DFT results

At the PBEsol level, a substitutional copper impurity at the gold site (CuAu) in hexagonal AuLaSi [P63/mmc, no. 194] (12.5% Cu doping) shows a DOS near EF (about ±0.4 eV) of 0.604 states/eV per atom. According to r2SCAN, Ba3Mg6Pt3AgAu2 [Fmm2] has a V/N of 24.1 Å3/atom. According to PBEsol, the (010) face of orthorhombic Na2CsH2F [Immm, no. 71] (slab thickness = 11.5 Å) has an electron affinity χ of 0.85 eV. At the PBEsol level, a (010) thin film of AlNi5 (slab thickness ca. 11 Å, Miller indices {110} in the underlying cubic lattice, Pt substitution at the outermost Ni positions) shows a magnetization M of 0.22 μ_B/atom. According to vdW-DF, Sb substituting for Mo in TaMoS3Te [P2/m] (1 in 4) has a DOS near EF (about ±0.4 eV) of 0.470 states/eV per atom. At the vdW-DF3-opt2 level, a neutral missing palladium atom (VPd) (site 4 of 5) in tetragonal ZnPd14Nb [P4/mmm, no. 123] (32-atom simulation cell) shows a DOS near EF (about ±0.4 eV) of 0.987 states/eV per atom. According to PBEsol, Hf2AsP [R-3m] has a bulk elastic modulus of 142 GPa. At the HSE06 level, the (100) face of tetragonal PdGdSb2 [P4/nmm, no. 129] (slab thickness = 8.8 Å) shows a magnetization M of 1.85 μ_B/atom. At the PBEsol level, hexagonal Rh6Mn6ScLaP8 [P-6m2, no. 187] shows a ΔHf of -0.88 eV/atom. According to HSE06, a neutral platinum-on-aluminum antisite defect (PtAl) (site 2 of 3) in tetragonal Al4PdPt3Sr2 [P-4m2, no. 115] (30-atom simulation cell) has a DOS near EF (about ±0.4 eV) of 0.364 states/eV per atom. At the PBEsol+DMFT level, orthorhombic Ag3CuO4 [Fmmm, no. 69] (remark: doubtful: the run may have ended in a false, metastable or unconverged electronic or spin state) shows a largest screened d-shell local moment in the paramagnetic phase of 0.009 μ_B, a maximum instantaneous local moment of a d shell of 0.338 μ_B and a mass enhancement factor of 1.000. At the PBEsol level, a substitutional molybdenum impurity at the ruthenium site (MoRu) (next to 4 Al and 4 Ti) in tetragonal Al2IrRu3Ti2 [P4/mmm, no. 123] (1/12 substitution) shows a DOS near EF (about ±0.4 eV) of 0.479 states/eV per atom. At the r2SCAN level, the (010) surface of Ta2Co3Cu3 [Cm] (7.2 Å film) (remark: doubtful: it includes the strain energy of another functional's geometry) shows a γ_surf of 2.50 J m-2. According to PBEsol, the (010) surface of LiTlZnSe2 [C2/m] (8.3 Å film) has a calculated lowest direct bandgap of 1.930 eV. At the DD-PBE0 level, orthorhombic copper zinc silicon selenide shows a calculated largest Eg near the Fermi energy of 1.418 eV and a calculated energy of the lowest unoccupied state relative to the highest occupied state of 1.418 eV. When Cu2ZnSiSe4 (Pmn21) is measured, the band gap is 2.2 eV (wurtz-stannite, 300 K, indirect). According to LDA, the (110) face of tetragonal PdCo2Sc3 [P4/mmm, no. 123] (slab thickness = 8.9 Å) has a workfunction of 3.62 eV. According to PBEsol, the (100) surface of Ca3N2 [C2/m] (19.4 Å film) has a γ_surf of 0.87 J m-2. At the PBEsol level, orthorhombic PtScGe [Pnma, no. 62] shows a DOS near EF (about ±0.4 eV) of 0.431 states/eV per atom. At the PBEsol level, a neutral missing cadmium atom (VCd) (next to 3 S and 1 Se) in trigonal Hg3Cd3S4Se2 [P3m1, no. 156] (36-atom simulation cell) (remark: doubtful: the moment doesn't fit the electron count, so bands are partly filled on this k-mesh) shows a calculated energy of the lowest unoccupied state relative to the highest occupied state of 0.000 eV. At the r2SCAN level, the (11-20) surface of InMnGaF6 [P312] (5.4 Å film) shows a magnetization M of 0.56 μ_B/atom. At the PBEsol level, a substitutional arsenic impurity at the vanadium site (As_V) (12-fold site) in tetragonal V3B2 [P4/mbm, no. 127] (1/18 substitution) shows a DOS near EF (about ±0.4 eV) of 0.392 states/eV per atom. According to HSE06, the (111) face of cubic cadmium monoxide (CdO) [Pm-3n, no. 223] (slab thickness = 3.6 Å) has a calculated lowest direct bandgap of 3.083 eV. Experimentally, bulk CdO (rock salt, Fm-3m) has a smallest direct gap of 2.3 eV. According to PBEsol, TiVO4 [I41md] has a DOS near EF (about ±0.4 eV) of 0.337 states/eV per atom, a spin polarization around the Fermi energy of 79.74 %, a highest spin magnetic moment among all atomic sites of 0.944 μ_B and an enthalpy of mixing ΔH_mix from the Pnnm end members VO2 and TiO2 of 18.55 meV atom⁻¹. According to HSE06, a substitutional manganese impurity at the copper site (MnCu) (site 3 of 3) in orthorhombic AlCu4Ca2Ge3 [C222, no. 21] (1/12 substitution) (remark: doubtful) has a total magnetization of the cell of 4.216 μ_B.